We ran PBEsol ΔSCF on HSE06 geometries on a Ga atom (bonded to 4 N at 1.84 to 1.97 Å; 1.8 Å from the defect's centre; 1.5 Å into the GaN from the interface at the N face (000-1) of GaN) at an N dangling bond (backed by three Ga) (charge -1; 1.0 Å into the GaN from the interface at the N face (000-1) of GaN) in a stack of SiO2 on polar GaN surfaces (remark: atoms' shifts narrowly missed their lab check; one small model of the interface) and found that its Ga 2p XPS chemical shift relative to the average binding energy inside defect-free GaN is -0.95 eV, its ΔE_init(Ga 2p) relative to the mean binding energy inside defect-free GaN is -1.04 eV and its Ga 2p CLS, final-state term (zero at the mean line inside defect-free GaN) is 0.09 eV. When CH2N* → HCN* + H* on the Si-terminated tetragonal MoSi2(112) surface is calculated with RPBE//rev-vdW-DF2 (remark: the barrier may be too low, as DFT didn't follow the whole path), the energy barrier for the surface reaction from the adsorbed initial state is 1.40 eV. When the band of the symmetric N-C stretch of CH3 bonded to N (mixed with the rock of CH3 bonded to N; 3 modes per cell) at the reacting site after the step O-H* + Hf(NMe2)4 → O-Hf(NMe2)3* + HNMe2 on fully passivated Ge(100)-2×1 with one OH on each dimer atom along one side of the row and one H on each along the other (A_cell = 1.3 nm²) is calculated with DFT-PBEsol (remark: the product may have lower forms), the intensity-weighted average harmonic wavenumber is 954 cm^-1. When a Zn atom (bonded to 3 O; to 4 O without the defect; 2.58 Å from the defect) at an O vacancy (charge 0; the missing O was bonded to 1 In and 3 Zn; nearest metals Zn at 1.6 Å, Zn at 1.7 Å, In at 2.2 Å, Zn at 2.6 Å and Zn at 3.1 Å) in amorphous In-Zn-O with In:Zn = 1:5 is calculated with DFT-r2SCAN (remark: not checked against measurements; a learned potential made the glass; with the core hole its sign may differ), the Zn 1s BE shift (initial state only) vs. mean Zn BE of the defect-free film is 1.22 eV and the initial-state Zn 1s core-level binding energy shift relative to the same atom in the defect-free structure is 0.67 eV.